First-principles data

Crystal	System	Method	Remark	Arrhenius E_a of the reaction from the adsorbed state at 250 °C [eV]	log k (base 10, k in s⁻¹) for the surface reaction from the adsorbed state at 250 °C	log10 of the reverse rate constant in s⁻¹ at 250 °C	log10 of the reaction probability at 250 °C
amorphous SiO2 with a methylated surface, used as a model of SiOCH, having 2.8 Si-CH3 and 1.4 OH per square nanometer	reaction O-H* + hexyne → O-(hexyne·H)* (hexyne = 3-hexyne), at a gas pressure of 10 Pa, in a 1.45 nm² simulation cell	transition-state theory on HSE06-D3(BJ)//r2SCAN+rVV10	r2SCAN+rVV10 missed its lab check on sticking probabilities; one patch of a glass that a learned potential made; the slab may have a lower form	2.05	-8.2	-14.2	-17.7